r²SCAN predicts that hexagonal Nb4CN3 (P-6m2) has an electronic density of states near the Fermi level (within about 0.4 eV) of 0.399 states/eV per atom.

GGA-PBE predicts that trigonal CuAl2 (P-3m1) has an electronic density of states near the Fermi level (within about 0.2 eV) of 0.245 states/eV per atom and a ⟨vF⟩ of 10.15 10⁵ m/s.

SevenNet-0 (machine-learned potential) gives Sr2HfPbO6 (P4/mmm) a ΔHf of -2.5 eV atom⁻¹.

LDA+U predicts that rhombohedral Cr2BiLaO6 (R3) (P = 5 GPa) has a largest atomic spin magnetic moment of 2.818 μB.

TPSS gives monoclinic NbYMn2O6 (Cc) (remark: doubtful: it includes the strain energy of another functional's geometry) a ΔHf of -2.4 eV atom⁻¹.

MEAM (force field) predicts that orthorhombic NiCoFe2 (Pmma) has a volume of 11 Å^3/atom.

RPBE predicts that NiS (Fm-3m) (remark: doubtful: it includes the strain energy of another functional's geometry) has an E − E(P-3m1) of 68.56 meV atom⁻¹.

r²SCAN gives TaW2MoN4 (Amm2) a ΔHf of -0.5 eV atom⁻¹.